Ti2V4O9 (P-3c1, no. 165), at 300 K / r2SCAN+U / frequency at 50% cumulative lattice thermal conductivity for 100 nm grains: 114 cm^-1 / frequency at 90% cumulative lattice thermal conductivity for 100 nm grains: 262 cm^-1